We ran DFT (LDA) on BeMnSe₂ in P4̄m2 (remark: doubtful: it includes the strain energy of another functional's geometry) and found that its energy of mixing from BeSe and MnSe in the F-43m structure is 24.56 meV/atom.